Crystal & System & Functional & Remark & Largest free energy barrier at 25 °C measured from the reactants or any preceding minimum [kJ mol⁻¹] & Decadic logarithm of the Eyring–Polanyi rate per bond in s⁻¹ at 25 °C with etchant at 1 mol dm⁻³ \\
\hline
Si–O bond cleavage in Si(OSiH$_3$)F$_2$-OSiH$_3$ (a cluster model of SiO$_2$) by HF in aqueous solution & 2 extra explicit H2O, [etchant] = 1 M, associative pathway & r2SCAN-D4/SMD//B3LYP-D4 & this method missed its lab check; rough, as its top isn't a saddle & 36.5 & 6.4 \\